Li2La2AsI5 (Cmmm) by r²SCAN+rVV10 => m*_DOS,e 0.85 m₀, electron effective mass in the lightest direction 0.18 m₀, CB to CB+1 separation ΔE at the CBM k-point 1.55 eV, m*_DOS,h 0.86 m₀, minimum eigenvalue of the hole effective-mass tensor 0.22 m₀, largest principal effective mass of holes 22.04 m₀
KLaCd2O4 (P-3m1) by r2SCAN => m*_DOS,e 0.35 m₀, electron effective mass in the lightest direction 0.28 m₀, electron effective mass in the heaviest direction 0.61 m₀, CB to CB+1 separation ΔE at the CBM k-point 1.06 eV, m*_DOS,h 3.40 m₀, minimum eigenvalue of the hole effective-mass tensor 1.29 m₀
cubic pyrochlore scandium digermanate by r2SCAN => m*_DOS,e 7.07 m₀, electron effective mass in the lightest direction 2.39 m₀, electron effective mass in the heaviest direction 2.39 m₀, CB to CB+1 separation ΔE at the CBM k-point 0.14 eV, m*_DOS,h 10.66 m₀, minimum eigenvalue of the hole effective-mass tensor 2.32 m₀
TeI (tellurium(I) iodide) (C2/m) by r²SCAN+D4 => m*_DOS,e 0.58 m₀, smallest splitting between the lowest and next conduction bands near the conduction band minimum 0.22 eV, electron effective mass in the lightest direction 0.14 m₀, electron effective mass in the heaviest direction 14.96 m₀, CB to CB+1 separation ΔE at the CBM k-point 0.29 eV, m*_DOS,h 0.56 m₀
AgMgInCl6 (P312) by r2SCAN => m*_DOS,e 0.58 m₀, electron effective mass in the lightest direction 0.61 m₀, electron effective mass in the heaviest direction 0.62 m₀, CB to CB+1 separation ΔE at the CBM k-point 2.14 eV, density-of-states mass md* for holes calculated with r2SCAN 10.76 m₀, minimum eigenvalue of the hole effective-mass tensor 2.37 m₀
AgFeS2 (I-42d) by r²SCAN+rVV10 => m*_DOS,e 1.37 m₀, electron effective mass in the lightest direction 0.95 m₀, electron effective mass in the heaviest direction 1.83 m₀, CB to CB+1 separation ΔE at the CBM k-point 0.30 eV, m*_DOS,h 1.65 m₀, minimum eigenvalue of the hole effective-mass tensor 0.89 m₀
GaTeI (Pnma) by r²SCAN+D4 => m*_DOS,e 0.85 m₀, smallest splitting between the lowest and next conduction bands near the conduction band minimum 0.00 eV, electron effective mass in the lightest direction 0.20 m₀, electron effective mass in the heaviest direction 1.30 m₀, CB to CB+1 separation ΔE at the CBM k-point 0.08 eV, m*_DOS,h 1.75 m₀
ZnIn2Se4 (zinc indium selenide) (R3m) by r²SCAN+rVV10 => m*_DOS,e 0.09 m₀, electron effective mass in the lightest direction 0.10 m₀, electron effective mass in the heaviest direction 0.11 m₀, CB to CB+1 separation ΔE at the CBM k-point 1.48 eV, m*_DOS,h 2.16 m₀, minimum eigenvalue of the hole effective-mass tensor 0.50 m₀
Li6CaMg2O6 (R-3) by r2SCAN => m*_DOS,e 0.55 m₀, electron effective mass in the lightest direction 0.54 m₀, electron effective mass in the heaviest direction 0.57 m₀, CB to CB+1 separation ΔE at the CBM k-point 2.30 eV, m*_DOS,h 4.02 m₀, minimum eigenvalue of the hole effective-mass tensor 1.90 m₀
CsCd4Sb2I3 (P-4m2) by r²SCAN+rVV10 => m*_DOS,e 0.17 m₀, electron effective mass in the lightest direction 0.15 m₀, electron effective mass in the heaviest direction 0.24 m₀, CB to CB+1 separation ΔE at the CBM k-point 0.91 eV, m*_DOS,h 3.21 m₀, minimum eigenvalue of the hole effective-mass tensor 0.35 m₀
Zn3TeO6 (trizinc tellurate) (R3) by r²SCAN+rVV10 => m*_DOS,e 0.26 m₀, electron effective mass in the lightest direction 0.27 m₀, electron effective mass in the heaviest direction 0.27 m₀, CB to CB+1 separation ΔE at the CBM k-point 4.42 eV, m*_DOS,h 6.19 m₀, minimum eigenvalue of the hole effective-mass tensor 2.74 m₀
MgZnO2 (R-3m) by r2SCAN => m*_DOS,e 0.301 m₀, electron effective mass in the lightest direction 0.30 m₀, electron effective mass in the heaviest direction 0.31 m₀, CB to CB+1 separation ΔE at the CBM k-point 4.03 eV, m*_DOS,h 4.049 m₀, minimum eigenvalue of the hole effective-mass tensor 2.005 m₀
RbSnBr3 (rubidium tin tribromide) (Pnma) by r²SCAN+rVV10 => m*_DOS,e 0.46 m₀, electron effective mass in the lightest direction 0.22 m₀, electron effective mass in the heaviest direction 1.54 m₀, CB to CB+1 separation ΔE at the CBM k-point 0.19 eV, m*_DOS,h 0.18 m₀, minimum eigenvalue of the hole effective-mass tensor 0.17 m₀
In3Te4Cl (Cm) by r²SCAN+rVV10 => m*_DOS,e 0.25 m₀, electron effective mass in the lightest direction 0.17 m₀, electron effective mass in the heaviest direction 0.39 m₀, CB to CB+1 separation ΔE at the CBM k-point 0.99 eV, m*_DOS,h 1.68 m₀, minimum eigenvalue of the hole effective-mass tensor 0.30 m₀
Cu3TaTe2Se2 (Cmm2) by r2SCAN => m*_DOS,e 1.434 m₀, electron effective mass in the lightest direction 0.717 m₀, electron effective mass in the heaviest direction 1.718 m₀, CB to CB+1 separation ΔE at the CBM k-point 0.68 eV, m*_DOS,h 0.556 m₀, minimum eigenvalue of the hole effective-mass tensor 0.41 m₀
SrAg2GeS4 (I222) by r²SCAN+rVV10 => m*_DOS,e 0.28 m₀, electron effective mass in the lightest direction 0.19 m₀, electron effective mass in the heaviest direction 0.44 m₀, CB to CB+1 separation ΔE at the CBM k-point 1.56 eV, m*_DOS,h 0.48 m₀, minimum eigenvalue of the hole effective-mass tensor 0.32 m₀
BiIrTe (P213) by r2SCAN => m*_DOS,e 1.12 m₀, electron effective mass along the lightest direction (r2SCAN) 0.30 m₀, effective mass m* of electrons along the axis of largest mass from the r²SCAN meta-GGA 0.30 m₀, CB to CB+1 separation ΔE at the CBM k-point 0.03 eV, m*_DOS,h 1.72 m₀, minimum eigenvalue of the hole effective-mass tensor 0.30 m₀
CsMnP (P4/nmm) by r²SCAN+rVV10 => m*_DOS,e 0.71 m₀, electron effective mass in the lightest direction 0.55 m₀, electron effective mass in the heaviest direction 1.09 m₀, CB to CB+1 separation ΔE at the CBM k-point 0.05 eV, m*_DOS,h 2.90 m₀, minimum eigenvalue of the hole effective-mass tensor 0.58 m₀
FeOCl-type zirconium chloronitride by r²SCAN+rVV10 => m*_DOS,e 1.57 m₀, electron effective mass in the lightest direction 0.35 m₀, CB to CB+1 separation ΔE at the CBM k-point 1.21 eV, m*_DOS,h 1.54 m₀, minimum eigenvalue of the hole effective-mass tensor 0.38 m₀, largest principal effective mass of holes 46.5 m₀
AuI (aurous iodide) (I4_1/amd) by r²SCAN+rVV10 => m*_DOS,e 0.23 m₀, electron effective mass in the lightest direction 0.19 m₀, electron effective mass in the heaviest direction 0.26 m₀, CB to CB+1 separation ΔE at the CBM k-point 0.71 eV, m*_DOS,h 1.23 m₀, minimum eigenvalue of the hole effective-mass tensor 0.77 m₀
AlGeTe (R-3m) by r²SCAN+rVV10 => m*_DOS,e 0.14 m₀, electron effective mass in the lightest direction 0.08 m₀, electron effective mass in the heaviest direction 0.47 m₀, CB to CB+1 separation ΔE at the CBM k-point 1.17 eV, m*_DOS,h 0.54 m₀, minimum eigenvalue of the hole effective-mass tensor 0.15 m₀
TlPb2Nb3O10 (Pmc2_1) by r2SCAN => m*_DOS,e 1.59 m₀, electron effective mass in the lightest direction 0.43 m₀, CB to CB+1 separation ΔE at the CBM k-point 0.01 eV, m*_DOS,h 1.61 m₀, minimum eigenvalue of the hole effective-mass tensor 0.54 m₀, largest principal effective mass of holes 10.41 m₀
Sb2(AsO4)(PO4) (Pm) by r2SCAN => m*_DOS,e 1.62 m₀, electron effective mass in the lightest direction 0.59 m₀, electron effective mass in the heaviest direction 2.57 m₀, CB to CB+1 separation ΔE at the CBM k-point 0.80 eV, m*_DOS,h 1.22 m₀, minimum eigenvalue of the hole effective-mass tensor 0.47 m₀
GeTe (germanium(II) telluride) (Pnma) by r²SCAN+rVV10 => m*_DOS,e 0.79 m₀, electron effective mass in the lightest direction 0.09 m₀, electron effective mass in the heaviest direction 1.58 m₀, CB to CB+1 separation ΔE at the CBM k-point 1.91 eV, m*_DOS,h 0.49 m₀, minimum eigenvalue of the hole effective-mass tensor 0.16 m₀; vs expt.: GeTe (R3m): hole mass 0.3 m_e (2e+20 carriers per cm³, density-of-states)
BiI2Br (Pnma) by r²SCAN+D4 => m*_DOS,e 1.97 m₀, smallest splitting between the lowest and next conduction bands near the conduction band minimum 0.00 eV, electron effective mass in the lightest direction 0.27 m₀, electron effective mass in the heaviest direction 4.01 m₀, CB to CB+1 separation ΔE at the CBM k-point 0.15 eV, m*_DOS,h 6.09 m₀
BaSrPb (Pnma) by r²SCAN+rVV10 => m*_DOS,e 0.27 m₀, electron effective mass in the lightest direction 0.08 m₀, electron effective mass in the heaviest direction 0.56 m₀, CB to CB+1 separation ΔE at the CBM k-point 0.45 eV, m*_DOS,h 0.50 m₀, minimum eigenvalue of the hole effective-mass tensor 0.10 m₀
Sr3Sc2O5I2 (Cmcm) by r²SCAN+rVV10 => m*_DOS,e 1.48 m₀, electron effective mass in the lightest direction 0.57 m₀, CB to CB+1 separation ΔE at the CBM k-point 0.23 eV, m*_DOS,h 4.36 m₀, minimum eigenvalue of the hole effective-mass tensor 0.82 m₀, energy separation to the next band at the valence band maximum 0.00 eV
Mg2AsI (P-3m1) by r²SCAN+rVV10 => m*_DOS,e 0.964 m₀, electron effective mass in the lightest direction 0.47 m₀, electron effective mass in the heaviest direction 0.705 m₀, CB to CB+1 separation ΔE at the CBM k-point 1.78 eV, m*_DOS,h 3.863 m₀, minimum eigenvalue of the hole effective-mass tensor 1.144 m₀
Cs2AgSbI6 (caesium silver antimony iodide) (Fm-3m) by r²SCAN+rVV10 => m*_DOS,e 0.51 m₀, electron effective mass in the lightest direction 0.21 m₀, electron effective mass in the heaviest direction 0.21 m₀, CB to CB+1 separation ΔE at the CBM k-point 2.60 eV, m*_DOS,h 0.91 m₀, minimum eigenvalue of the hole effective-mass tensor 0.32 m₀
BaCaSn (Pnma) by r²SCAN+rVV10 => m*_DOS,e 0.38 m₀, electron effective mass in the lightest direction 0.15 m₀, electron effective mass in the heaviest direction 0.78 m₀, CB to CB+1 separation ΔE at the CBM k-point 0.63 eV, m*_DOS,h 2.14 m₀, minimum eigenvalue of the hole effective-mass tensor 0.57 m₀
Pb3SnS3I2 (P3m1) by r²SCAN+rVV10 => m*_DOS,e 0.37 m₀, electron effective mass in the lightest direction 0.39 m₀, electron effective mass in the heaviest direction 0.46 m₀, CB to CB+1 separation ΔE at the CBM k-point 1.03 eV, m*_DOS,h 0.24 m₀, largest principal effective mass of holes 0.43 m₀
LuBiS2I2 (Pmmn) by r²SCAN+D4 => m*_DOS,e 2.57 m₀, smallest splitting between the lowest and next conduction bands near the conduction band minimum 0.00 eV, electron effective mass in the lightest direction 0.11 m₀, CB to CB+1 separation ΔE at the CBM k-point 0.00 eV, m*_DOS,h 2.53 m₀, minimum splitting between the top two valence bands near the VBM 0.00 eV